Simulation summary

Formula & Space group & System & measured & Functional & Remark & Result \\
\hline
(001) triclinic Na5Ge2Se5 surface & P-1 & - & - & r2SCAN+rVV10 & - & specific surface energy 0.32 J m⁻² \\
orthorhombic InSbS3 & Pnma & wavelength: 355, thickness: 2000, diameter: 80, bias: 5, gap: HSE06, bands: semilocal & - & HSE06, with r2SCAN's spin-orbit correction & - & calculated band gap energy Eg of the photodiode material 2.10 eV \\
(114) orthorhombic Pt4Ba3As4 surface & Immm & - & - & r²SCAN & - & specific surface energy 0.67 J m⁻² \\
Pt6Sn2B & Fm-3m & (311) surface & - & r²SCAN & - & E_vac − EF 4.89 eV \\
orthorhombic Sn3Fe2Sb & Fmm2 & - & - & r²SCAN & - & maximum on-site magnetic moment 2.67 Bohr magnetons; μ0M 0.46 T; absolute DOS spin polarization at EF 2 %; min(E_non-FM) − EFM 5 meV per magnetic atom \\
cubic GeWO4 & P2_13 & - & - & r2SCANh & - & electronic contribution to the dielectric constant 3.62; minimum optical phonon frequency at q = 0 37 cm⁻¹; wavenumber of the highest vibrational mode at the Brillouin zone center with TO–LO splitting 1015 cm⁻¹ \\
anatase (TiO2) & - & - & band gap = 3.2 eV (anatase, bulk) & DD-RSH-CAM & - & calculated band gap Eg 4.57 eV \\
monoclinic ScLuBr4Cl2 & C2/m & temperature: 300 & - & r2SCAN+rVV10 & - & r2SCAN BTE lattice thermal conductivity along c at 300 K 1.44 W m-1 K-1 \\
tetragonal IrCoTi2Li2Si2 & I-42d & - & - & r²SCAN & - & net magnetization 0.00 Bohr magnetons per atom \\
rhombohedral AlLaO3 & - & - & - & an optimally tuned hybrid (PBE-based) & - & short-range HFX fraction αSR (tuned) 28.1 %; Wannier spread Ω of the orbital used for tuning 1.42 Å² \\
tetragonal CuAgBaSiTe4 & I-4 & - & - & HSE & - & calculated direct band gap 1.08 eV \\
Y3Te2Se & P-3m1 & (01-12) surface & - & r²SCAN & - & specific surface energy 0.36 J m⁻² \\
tetragonal Ga2MgSiAs4 & I-42m & - & - & HSEsol, of the electrons alone, at long wavelengths & - & Δn 0.036; refractive index (RI) 3.140 \\
tetragonal Pt2Mg4H & I-42m & - & - & GGA-PBEsol & - & mean atomic volume 16.0 A^3/atom \\
half-Heusler IrHfSb & - & - & - & r²SCAN & - & mean atomic volume 20.8 A^3/atom \\
majindeite (Mo3Mg2O8) & - & - & - & r2SCAN+U & - & bulk modulus 179 GPa \\
rhombohedral ScBiO3 & R3c & - & - & r²SCAN & - & E_form -2.54 eV/atom \\
trigonal Ti4Si2N7 & P-3m1 & - & - & GGA-PBEsol & - & density 4.48 g/cm³; E_hull (compound itself excluded from the hull) 52 meV per atom; electronic DOS g(EF) 0.25 per eV per atom \\
monoclinic VLi2O3 & C2/m & - & - & r2SCANh & - & calculated band gap Eg 2.28 eV \\
cubic BiLa8P6S & Fm-3m & - & - & GGA-PBEsol & - & calculated band gap Eg 0.00 eV \\
monoclinic AlGaP2 & Cm & Mg atom occupying an Al lattice site & - & a hydrogen-like model (on r2SCAN's band mass) & a hydrogen-like estimate & acceptor level above the VBM 0.07 eV; depth of the deepest CTL from the closest band edge 0.07 eV \\
rhombohedral V7Nb2Ta2Ge & R-3m & - & - & phonons alone in r2SCAN, at 300 K & - & electron mean free path at 300 K 1.1 nm \\
ScZrN2 & P63/mmc & - & - & r²SCAN & - & E_form -2.04 eV/atom \\
Ba3Bi2O6 & I4/mmm & (101) surface & - & r²SCAN & - & valence band maximum below the vacuum level 2.94 eV \\